Simulation summary

KMgP (space group P4/nmm) | r²SCAN | net moment: 0.00 μB per atom
AgMg$_{2}$InTe$_{4}$ (space group I$\bar{4}$) | r²SCAN+rVV10 | net moment: 0.00 μB per atom
PtBe$_{4}$Al (space group F$\bar{4}$3m) | MS2 | net moment: 0.00 μB per atom
L21 Co$_{2}$NbAl | r²SCAN+rVV10 | net moment: 0.50 μB per atom [measured: saturation moment per atom = 0.338 μB (L2_1)]
gamma-Mg$_{2}$GeO$_{4}$ | r²SCAN | net moment: 0.00 μB per atom
C15 LaOs$_{2}$ | r²SCAN | net moment: 0.00 μB per atom
CrB-type ScSi (space group Cmcm) | r²SCAN | net moment: 0.00 μB per atom
ordered ZnSnAs$_{0.5}$P$_{1.5}$ (space group C2) | r²SCAN | net moment: 0.00 μB per atom
Mg$_{5}$VO$_{6}$ (space group C2/m) | r²SCAN+U | net moment: 0.00 μB per atom
Ca(SH)$_{2}$ (space group Pnnm) | r²SCAN | net moment: 0.00 μB per atom
MnP-type RhGe | r²SCAN | net moment: 0.00 μB per atom
Ca$_{2}$VO$_{3}$ (space group P$\bar{3}$m1) | HSE | net moment: 0.00 μB per atom